[r²SCAN+rVV10] a free-standing (10-10) film of 12 cation layers cut from α (corundum, R-3c) Al2O3, indexed on a 4.8 × 4.8 × 13.0 Å cell, with 3 × (O replaced by 2 F) on each face per 62 Å² cell (remark: not checked against measurements): cation layer 1–2 spacing change vs. bulk (layer 1 at surface, avg. of both sides) = -0.2 %, cation layer 2–3 spacing change vs. bulk (layer 1 at surface, avg. of both sides) = 1.7 %, cation layer 3–4 spacing change vs. bulk (layer 1 at surface, avg. of both sides) = -1.1 %, cation layer 4–5 spacing change vs. bulk (layer 1 at surface, avg. of both sides) = 0.4 %, cation layer 5–6 spacing change vs. bulk (layer 1 at surface, avg. of both sides) = -0.2 %, cation layer 6–7 spacing change vs. bulk (layer 1 at surface, avg. of both sides) = 0.2 %
[r²SCAN+rVV10] free-standing (1̄01) slab of monoclinic (P21/c) Hf₀.₅Zr₀.₅O₂ with 8 cation layers, bare, with alternating planes of hafnium and zirconium (remark: this method missed its lab check): cation layer 1–2 spacing change vs. bulk (layer 1 at surface, avg. of both sides) = -12.4 %, cation layer 2–3 spacing change vs. bulk (layer 1 at surface, avg. of both sides) = -5.7 %, cation layer 3–4 spacing change vs. bulk (layer 1 at surface, avg. of both sides) = 1.6 %, cation layer 4–5 spacing change vs. bulk (layer 1 at surface, avg. of both sides) = -3.5 %
[r²SCAN+rVV10] t-HfO₂ (110) slab in vacuum (P42/nmc, 6 cation layers), orientation referred to a 3.6 Å × 3.6 Å × 5.2 Å cell, in-plane strain εxx = εyy = -3%, uncovered faces (remark: this method missed its lab check; it may have no barrier to the lower form; only metastable): cation layer 1–2 spacing change vs. bulk (layer 1 at surface, avg. of both sides) = 3.0 %, cation layer 2–3 spacing change vs. bulk (layer 1 at surface, avg. of both sides) = 1.2 %, cation layer 3–4 spacing change vs. bulk (layer 1 at surface, avg. of both sides) = 0.5 %
[r²SCAN+rVV10] free-standing (1̄11) slab of monoclinic (P21/c) ZrO₂ with 5 cation layers, 2×1 in-plane supercell, unpassivated (remark: this method missed its lab check): cation layer 1–2 spacing change vs. bulk (layer 1 at surface, avg. of both sides) = 0.5 %, cation layer 2–3 spacing change vs. bulk (layer 1 at surface, avg. of both sides) = 0.2 %